Simulation summary

Crystal, Space group, Theory, Remark, Net moment [μB per atom]
ternary skutterudite Rh2Ge3Se3, R-3, DFT (r2SCAN), -, 0.00
Bi5O2S5, C2/m, DFT (r2SCAN), -, 0.00
WFeB, Pnma, DFT (r2SCAN), -, 0.00
delta-Sb2Te, -, r²SCAN+D4, -, 0.00
Mg2Ge2As3P, C2, r²SCANh, -, 0.00
La4Si3, I-43d, hybrid DFT (HSE06), -, 0.00
Sc5C, R-3m, DFT (r2SCAN), the magnetic order is undecided, 0.39
Nb5Sb4, I4/m, DFT (r2SCAN), -, 0.00